Calculations on Au2Cd (Immm) with r²SCAN yield a lowest principal value of ρ$_{e}$-ph at 300 K from the r2SCAN functional of 6.51 uOhm cm, a resistivity anisotropy ρ$_{max}$/ρ$_{min}$ (r2SCAN) of 1.16, a ρ$_{ph}$(77 K) from Ziman's formula with r2SCAN of 1.67 uOhm cm, a r2SCAN relative temperature coefficient of the electron-phonon resistivity, d(ln ρ)/dT, at 300 K of 0.34 % per K, a r2SCAN Drude scattering time τ at 300 K of 8.5 fs and a ħω_p (r²SCAN) of 8.97 eV.
Calculations on BeSbAs (Pna2$_{1}$) with r²SCAN yield a high-frequency dielectric constant of 11.37, a wavenumber of the lowest optical phonon at the Γ point of 61 cm^-1, an ω$_{max}$(Γ) with LO–TO splitting of 511 cm^-1 and a dielectric factor 1/ε∞ − 1/ε0 in the Fröhlich coupling of 0.0028.
Calculations on MoO$_{3}$ (P2$_{1}$/c) with r2SCAN+D4 yield a density of 4.65 g/cm3. Measurements on MoO3 (molybdite, Pnma) find a density of 4.71 g/cm³ (299 K, X-ray density).
With PBEsol, for the best-conducting or the mean polarisation, we obtain for CaTe$_{3}$ (P4/mmm) (wavelength: 633, thickness: 10) a lowest plasmon energy ħω_p (highest-conductivity or averaged polarization) of 15.60 eV.
Calculations on TaInPb$_{2}$O$_{6}$ (R3) with r²SCAN yield a largest principal effective mass of holes of 2.01 mₑ, an energy separation between the highest and second-highest valence bands at the VBM k-point of 0.74 eV, a minimum energy separation to the next conduction band for states near the CBM of 1.07 eV, a smallest energy separation to the next band among states near the valence band maximum of 0.24 eV, a magnitude of the exchange splitting of the conduction band edge of 0.00 eV and an absolute VBM offset between spin channels of 0.00 eV.
With r2SCAN+rVV10, we obtain for TaSnS$_{2}$ (P$\bar{6}$m2) a density of 7.29 g/cm3, an E$_{coh}$ of 5.46 eV/atom and a D(E$_{F}$) of 0.256 per eV per atom. In experiments on TaSnS2 (P63/mmc), the density is 7.31 g/cm³ (density from cell, neutron powder diffraction).
With HSE06, we obtain for LiCs$_{2}$Cl$_{3}$ (Cmcm) a calculated band gap of 6.63 eV.
With LDA, we obtain for rhombohedral BaTiO3 (R3m) a density of 6.31 g/cm3. When BaTiO3 (P4mm) is measured, the density is 6.02 g/cm³ (300 K).
Calculations on NaZnP (P63/mmc) with HSE06 yield an average volume per atom of 20.3 Å^3/atom.
Calculations on CaF2-type UN$_{2}$ with r²SCAN yield a ΔE$_{f}$ of -1.56 eV/atom.
With HSE06+D3, we obtain for GaNaSe$_{2}$ (I4/mcm) a calculated band gap of 2.59 eV.
With r²SCAN, we obtain for GaF$_{3}$ (R$\bar{3}$c) a ΔE$_{f}$ of -2.88 eV/atom. As measured, GaF3 (R-3c) has a formation enthalpy of -1174.9 kJ/mol (298 K).
Calculations on CoNiOF$_{3}$ (Cm) with r2SCAN+U yield a ΔE$_{f}$ of -1.92 eV/atom.
With r²SCAN, we obtain for MgCs$_{2}$Br$_{4}$ (Pnma) a ΔE$_{f}$ of -1.93 eV/atom.
Calculations on BeThLaSi$_{3}$ (Fmmm) with r²SCAN yield a ħω_p (r²SCAN) of 3.89 eV, a r2SCAN resistivity of a square wire of width 8 nm at 300 K of 39.9 uOhm cm, a ρ$_{ph}$(77 K) from Ziman's formula with r2SCAN of 3.50 uOhm cm, a relative temperature coefficient of the electron-phonon resistivity, d(ln ρ)/dT, at 300 K of 0.40 % per K, a r2SCAN Drude scattering time τ at 300 K of 10.8 fs and a resistivity anisotropy ρ$_{max}$/ρ$_{min}$ (r2SCAN) of 1.78.
Calculations on LiTe$_{3}$ (R$\bar{3}$m) (without spin polarization) with r²SCAN yield a ΔE$_{f}$ of -0.20 eV/atom.
Calculations on PtNbGe (Pnma) with PBEsol yield a net magnetic moment μ of 0.00 Bohr magnetons per atom.
With r²SCAN, we obtain for Na2Ca2N (P-3m1) a calculated band gap of 0.00 eV.
With r²SCAN, we obtain for Sn$_{2}$GaPd$_{4}$Ni (I4/mcm) a ΔE$_{f}$ of -0.46 eV/atom.
Calculations on CrBi$_{2}$S$_{4}$Cl (C2/m) with HSE06 yield a calculated smallest direct gap of 2.03 eV.
Calculations on SrCuSi (P63/mmc) with PBEsol yield a resistivity ρ at 300 K of 23.5 uOhm cm.
Calculations on BiB2O4F (Cm) with HSE06 yield a net magnetic moment μ of 0.00 Bohr magnetons per atom.
Calculations on CaBeSi (I41md) with r2SCAN+rVV10 yield a net magnetic moment μ of 0.00 Bohr magnetons per atom.
Calculations on RbRh2TaO6 (R-3) with r²SCAN yield a ΔE$_{f}$ of -1.81 eV/atom.